Task: estimate the r2SCAN+rVV10 result for Li4CdIn3 intermetallic (space group Im-3m).
Answer: formation energy -0.32 eV per atom

Q: What does r2SCAN+rVV10 give for Cu2Al2Te3S (space group C2)?
A: The formation energy is -0.51 eV per atom.

Task: estimate the r2SCAN+rVV10 result for silver gallium telluride (space group Ibam).
Answer: formation energy -0.26 eV per atom
Experiment gives AgGaTe2 (I-42d) a formation enthalpy of -119.6 kJ/mol (298 K, EMF).

Task: estimate the DFT-HSE06 result for magnesium hafnium nitride (MgHfN2) (space group I4_1/amd).
Answer: formation energy -1.54 eV per atom

Q: What does r2SCAN+rVV10 give for yttrium silver antimonide (YAgSb) (space group F-43m)?
A: The formation energy is -0.55 eV per atom.

Task: estimate the r2SCAN+rVV10 result for wurtzite mercury telluride (space group P6_3mc).
Answer: formation energy -0.15 eV per atom
When HgTe (F-43m) is measured, the formation enthalpy is -7.6 kcal/mol (298 K).

Q: What does DFT-r2SCAN give for sodium indium sulfide (NaInS2) (space group R-3m)?
A: The formation energy is -1.11 eV per atom.

Q: What does DFT-r2SCAN give for CuInTe2 (space group I-42d)?
A: The formation energy is -0.36 eV per atom.
Experiment gives CuInTe2 (I-42d) a formation enthalpy of -107.1 kJ/mol.

Task: estimate the DFT-r2SCAN result for Tc2N (space group P63/mmc).
Answer: formation energy -0.21 eV per atom

Q: What does DFT-r2SCAN give for MgBeSi2P4 (space group I-4)?
A: The formation energy is -0.44 eV per atom.

Task: estimate the DFT-r2SCAN result for 3R-silver gallium oxide.
Answer: formation energy -1.42 eV per atom

Task: estimate the DFT-r2SCAN result for Pt3Cu4Zn intermetallic (space group Pmmm).
Answer: formation energy -0.27 eV per atom